{"formula": "B1 YN(001) slab", "case": "slab thickness = 17.2 Å", "xc": "SCAN", "remark": "doubtful: it includes the strain energy of another functional's geometry", "E_surf [J m-2]": 1.15}
{"formula": "Zr₂N(100) slab", "sg": "No. 136", "case": "slab thickness = 8.1 Å", "xc": "PBEsol", "E_surf [J m-2]": 2.58}
{"formula": "AgCuS", "sg": "Pnma", "case": "(010) surface, 7.9 Å film", "xc": "PET-OMAD-S (machine-learned potential)", "E_surf [J m-2]": 0.33}
{"formula": "CaF2-type NiSi₂(110) slab", "case": "slab thickness = 5.8 Å", "xc": "PBEsol", "remark": "doubtful: it includes the strain energy of another functional's geometry", "E_surf [J m-2]": 1.56}
{"formula": "IrCo₂(001) slab", "sg": "No. 15", "case": "slab thickness = 10.4 Å", "xc": "PBEsol", "remark": "doubtful: it includes the strain energy of another functional's geometry", "E_surf [J m-2]": 2.59}
{"formula": "BeCd4Se2Te3", "sg": "Cm", "case": "(010) surface, 8.7 Å film", "xc": "rSCAN", "remark": "doubtful: it includes the strain energy of another functional's geometry", "E_surf [J m-2]": 0.27}
{"formula": "TiAu₄(001) slab", "sg": "No. 87", "case": "slab thickness = 5.9 Å", "xc": "PET-OMat-S (machine-learned potential)", "E_surf [J m-2]": 1.36}
{"formula": "Ni2CuSn", "sg": "Ama2", "case": "(100) surface, 6.4 Å film", "xc": "PBEsol", "E_surf [J m-2]": 1.43}
{"formula": "Fe₂CoAl(110) slab", "sg": "No. 123", "case": "slab thickness = 3.8 Å", "xc": "PBEsol", "E_surf [J m-2]": 2.27}
{"formula": "RuCuAl₄(11-20) slab", "sg": "No. 166", "case": "slab thickness = 6.1 Å", "xc": "PBE", "remark": "doubtful: it includes the strain energy of another functional's geometry", "E_surf [J m-2]": 1.38}
{"formula": "InSb-I(110) slab", "case": "slab thickness = 9.4 Å", "xc": "PBEsol", "remark": "doubtful: it includes the strain energy of another functional's geometry", "E_surf [J m-2]": 0.42}
{"formula": "Pd4GeSi", "sg": "C2/m", "case": "(100) surface, 6.6 Å film", "xc": "PET-OMAD-S (machine-learned potential)", "remark": "doubtful", "E_surf [J m-2]": 1.16}
{"formula": "NbW₂Mo₂(010) slab", "sg": "No. 69", "case": "slab thickness = 6.7 Å", "xc": "PBEsol", "E_surf [J m-2]": 3.26}
{"formula": "cuprite (Cu₂O)", "case": "(111)-oriented surface, slab thickness = 7.3 Å", "xc": "PBEsol", "E_surf [J m-2]": 0.92}
{"formula": "NaCl-type MgSe(110) slab", "case": "slab thickness = 7.8 Å", "xc": "PET-MAD-S 1.6 (machine-learned potential)", "E_surf [J m-2]": 0.79}
{"formula": "InGaAsSb(11-20) slab", "sg": "No. 160", "case": "slab thickness = 4.3 Å", "xc": "LDA", "E_surf [J m-2]": 0.43}
{"formula": "Li2ClF", "sg": "P4/mmm", "case": "(110) surface, 11.9 Å film", "xc": "SevenNet-l3i5 (machine-learned potential)", "remark": "doubtful: the cells may differ in a second way, such as a distortion that only some of them made, so their differences needn't come from the stated change", "E_surf [J m-2]": -0.14}
{"formula": "FeNi2", "sg": "P2/m", "case": "(001) surface, 12.1 Å film", "xc": "PBEsol", "E_surf [J m-2]": 2.50}
{"formula": "NiCuIn(11-20) slab", "sg": "No. 156", "case": "slab thickness = 4.3 Å", "xc": "PBE", "E_surf [J m-2]": 0.97}
{"formula": "HfSnO₄(010) slab", "sg": "No. 65", "case": "slab thickness = 13.8 Å", "xc": "PBE", "E_surf [J m-2]": 1.08}
{"formula": "D022 VAl3", "sg": "I4/mmm", "case": "(100) surface, 7.5 Å film", "xc": "PBEsol", "E_surf [J m-2]": 2.08}
{"formula": "MoGeSi", "sg": "I4mm", "case": "(110) surface, 7.0 Å film", "xc": "PBEsol", "remark": "doubtful: it includes the strain energy of another functional's geometry", "E_surf [J m-2]": 2.20}
{"formula": "Zr₂CS MAX phase(11-20) slab", "case": "slab thickness = 6.8 Å", "xc": "PET-OMat-S (machine-learned potential)", "E_surf [J m-2]": 2.07}
{"formula": "NiZnAl₄(100) slab", "sg": "No. 97", "case": "slab thickness = 12.1 Å", "xc": "MACE-MPA-0 (machine-learned potential)", "E_surf [J m-2]": 0.99}
{"formula": "ZrCuSiP(100) slab", "sg": "No. 129", "case": "slab thickness = 5.3 Å", "xc": "LDA", "remark": "doubtful: it includes the strain energy of another functional's geometry", "E_surf [J m-2]": 2.35}
{"formula": "HfTiO4", "sg": "P21212", "case": "(010) surface, 7.6 Å film", "xc": "RPBE", "remark": "doubtful: it includes the strain energy of another functional's geometry", "E_surf [J m-2]": 1.12}
{"formula": "Sr2PbO4-type Cd₂SnO₄(010) slab", "case": "slab thickness = 5.1 Å", "xc": "optB88-vdW", "E_surf [J m-2]": 1.18}
{"formula": "TaNbC2", "sg": "P-6m2", "case": "(11-20) surface, 7.3 Å film", "xc": "RPBE", "remark": "doubtful: it includes the strain energy of another functional's geometry", "E_surf [J m-2]": 2.12}
{"formula": "Ga5AlN6", "sg": "P31m", "case": "(10-10) surface, 14.4 Å film", "xc": "PBEsol+D3", "remark": "doubtful: it includes the strain energy of another functional's geometry", "E_surf [J m-2]": 2.15}
{"formula": "GeSc2Se2Te2", "sg": "Imm2", "case": "(010) surface, 8.6 Å film", "xc": "PBEsol", "E_surf [J m-2]": 0.36}
{"formula": "TiNbSiGe(010) slab", "sg": "No. 8", "case": "slab thickness = 9.1 Å", "xc": "r2SCAN", "E_surf [J m-2]": 1.72}
{"formula": "CdMgO₂(10-10) slab", "sg": "No. 166", "case": "slab thickness = 5.4 Å", "xc": "PBEsol", "E_surf [J m-2]": 1.63}